DFT results

formula & space group & method & remark & result \\
\hline
NiIr2 & P-3m1 & LDA (VWN) & - & D(E) averaged from about 0.2 eV below to about 0.2 eV above E$_F$ 1.331 states/eV per atom; ⟨v$_F$⟩ 3.848 10⁵ m/s; largest atomic spin magnetic moment 0.000 μ_B \\
TiHf$_2$N$_2$ & R$\bar{3}$m, No. 166 & LDA & doubtful: the average over energy may be far from the value at the Fermi level itself, and can even change the other way & D(E) averaged from about 0.2 eV below to about 0.2 eV above E$_F$ 0.529 states/eV per atom \\